Calculated properties

HISS run on Mg₃VRh₄ (R3̄m), (101̄0) facet, 5.0 Å thick finished: density of states within about 0.2 eV of the Fermi energy = 0.439 states/eV per atom
SOGGA run on ordered Zr₀.₄Ti₀.₆C (Immm) finished: density of states within about 0.2 eV of the Fermi energy = 0.156 states/eV per atom
MS0 run on V3Mo2Ru (P4/mmm) finished: density of states within about 0.2 eV of the Fermi energy = 0.636 states/eV per atom
BEEF-vdW run on LaAg₂Zn, (11-20) film, ≈11-Å-thick layer, indices in the ordered crystal's lattice basis finished: density of states within about 0.2 eV of the Fermi energy = 0.836 states/eV per atom